Calculated properties

| compound | system | functional | remark | thermochemical onset at 0 K [eV] |
|---|---|---|---|---|
| gas-phase ion-pair formation e⁻ + HfCp2(NH2)2 → HfCp2(NH2)⁺ + NH2⁻ + e⁻ | - | r²SCAN-D4//ωB97X-D3(BJ) | not checked against measurements | 8.39 |
| gas-phase dissociative ionization e⁻ + Zr(MeCp)(OMe) → Zr(OMe) + MeCp⁺ + 2 e⁻ | - | PBE0-D3(BJ)//ωB97X-D3(BJ) | not checked against measurements; a ground state's spin is unsure | 12.49 |
| gas-phase ion-pair process e⁻ + In(SH)₃ → In(SH)₂⁺ + SH⁻ + e⁻ | - | CCSD(T)//ωB97X-D3(BJ) | not checked against measurements | 8.00 |
| gas-phase dissociative electron attachment e⁻ + GeMe(SiH3) → Ge(SiH3)⁻ + CH3 | - | CCSD(T)//ωB97X-D3(BJ) | not checked against measurements | 0.99 |
| SnF₂I⁺ + F + 2e⁻ channel in electron ionization of gaseous SnF₃I | - | B2GP-PLYP-D3(BJ)//ωB97X-D3(BJ) | not checked against measurements | 13.41 |
| gas-phase dissociative electron attachment e⁻ + ZnMe(NCO) → Zn(NCO)⁻ + CH3 | - | CCSD(T)//ωB97X-D3(BJ) | not checked against measurements | 1.13 |
| dissociative electron capture by gaseous Fe(C₄H₆)(CO)₃ to form the Fe(C₄H₆)(CO)₂⁻ anion and neutral CO | ligand: butadiene | r²SCAN-D4//ωB97X-D3(BJ) | not checked against measurements; the double hybrid and the other functionals disagree | 0.23 |
| I⁻ production by DEA to gas-phase GeFI₃ with GeFI₂ as the neutral fragment | - | r²SCAN-D4//ωB97X-D3(BJ) | not checked against measurements | -0.69 |